r2SCAN predicts that NaLa₂PS₂ in P6₃/mmc, hexagonal has a theoretical minimum direct band gap of 1.65 eV. HSE06 predicts that silver barium nitride (AgBaN) in P4₂/mmc, tetragonal has a theoretical minimum direct band gap of 0.25 eV and a density of 6.44 g/cm3. HSE06 predicts that Sr3BeO4 in P-43m has a theoretical minimum direct band gap of 1.98 eV. HSE06 gives K2TeI6 in P21/c a theoretical minimum direct band gap of 2.44 eV. r2SCAN predicts that SrPbCu4O4 in C2 (no spin) has a theoretical minimum direct band gap of 1.86 eV. r2SCAN predicts that manganese carbodiimide in R3̄m, rhombohedral has a theoretical minimum direct band gap of 2.37 eV. HSE06 predicts that sodium cadmium phosphide (NaCd₄P₃) in R3̄m, rhombohedral has a theoretical minimum direct band gap of 0.65 eV. HSE06 gives cesium silver iodide (CsAgI₂) in I4/mcm, tetragonal a theoretical minimum direct band gap of 3.76 eV. HSEsol gives rubidium calcium silver telluride (RbCaAgTe₂) in I4̄m2, tetragonal a theoretical minimum direct band gap of 2.28 eV, a density of 4.68 g/cm3 and a decomposition energy ΔEd (compound minus competing phases) of 84 meV/atom. PBE gives Cs2LiAl3F12 in R-3m a theoretical minimum direct band gap of 7.21 eV. r2SCAN gives radium barium tantalum oxide (Ra₂Ba₂Ta₂O₉) in P6₃/mmc, hexagonal a theoretical minimum direct band gap of 4.13 eV. HSE06 gives rubidium lithium indium fluoride (Rb₂LiInF₆) in Fm3̄m, cubic a theoretical minimum direct band gap of 7.85 eV.